Computed values

diffusion of the interstitial F along the coincidence interface of Si-terminated CoSi2(111) with β-Si3N4(0001) (commensurate 4:1 interface supercell, rotated 0°, Si<sub>3</sub>N<sub>4</sub> strained -1.2%/-1.2%) was studied in RPBE (remark: the same calculation in r2SCAN missed its lab check; an idealized interface; some host atoms leave their sites in the lowest form; depends on the coverage, as the cell is narrow), where its segregation energy from the same defect in bulk CoSi2 (negative if bound) equals -1.59 eV.